HSE12s run on rhombohedral Ga2Zn2Pt2Al (R-3m, #166), using the MgPt2Zn2Ga2 cell parameters finished: density of states N(E) averaged over approximately EF ± 0.2 eV = 0.266 states/eV per atom
DFT-PBEsol run on rhombohedral Au2MgBa (R-3m, #166) finished: density of states N(E) averaged over approximately EF ± 0.2 eV = 0.483 states/eV per atom, average electron speed at the Fermi level = 6.249 10⁵ m/s, isotropic shear modulus μ (Hill approximation) = 22.26 GPa, VRH Young's modulus = 57.87 GPa, elastic stiffness coefficient c11 = 92.31 GPa, elastic stiffness coefficient c12 = 41.69 GPa
DFT-PBEsol run on tetragonal NiLaGe (I41md, #109) finished: lowest zone-center optical phonon frequency (negative if imaginary) = 58.31 cm-1
BLYP run on orthorhombic Al3InP3Sb (Pmm2, #25), -1.5% (001) biaxial strain finished: theoretical Eg = 0.98 eV
mBEEF run on tetragonal Tl2SbBi (I-42d, #122) finished: volume per atom = 38.6 Å³ per atom
MACE-MPA-0 (machine-learned potential) run on Mg2CdZnO4 (P-4m2), +1% biaxial strain in the (001) plane finished: volume per atom = 13.4 Å³ per atom
DFT-PBEsol run on MAX-phase GaTa2C, -2.4% (0001) biaxial strain finished: density of states N(E) averaged over approximately EF ± 0.2 eV = 0.354 states/eV per atom, strain energy Es = 16.76 meV per atom, average in-plane stress (σxx + σyy)/2 (tensile > 0) = -8.468 GPa
r2SCAN+rVV10 run on cubic Ni7Fe (Fm-3m, #225) finished: density of states N(E) averaged over approximately EF ± 0.2 eV = 0.851 states/eV per atom, spin polarization P close to the Fermi level = -71.87 %, maximum atom-resolved spin moment = 3.151 μ_B
DFT-PBEsol run on orthorhombic Cs3H2F (Immm, #71), at p = 1.5 GPa finished: theoretical smallest valence-to-conduction band gap at the same k-point = 2.598 eV
RS-DDH run on rhombohedral ZnSc2O4 (R3m, #160) finished: theoretical smallest valence-to-conduction band gap at the same k-point = 5.364 eV
DFT-PBEsol run on trigonal PdRb2F6 (P-3m1, #164) (remark: doubtful) finished: electron effective mass = 3.84 m₀
DFT-r2SCAN run on rhombohedral GaLaF6 (R-3, #148) (remark: doubtful: the cell's symmetry or starting geometry may have kept it from a lower structure) finished: volume per atom = 18.8 Å³ per atom
DFT-PBEsol run on NbNiCo4 (F-43m) finished: volume per atom = 11.5 Å³ per atom
SevenNet-l3i5 (machine-learned potential) run on orthorhombic VTi3C3N (Amm2, #38) finished: volume per atom = 9.8 Å³ per atom
SCAN+rVV10 run on monoclinic Zr2HfS2Se2Te2 (Cm, #8) finished: E_form = -1.41 eV per atom
r2SCAN+D3(BJ) run on Ga4Al3P3Sb4 (R3m) finished: volume per atom = 24.9 Å³ per atom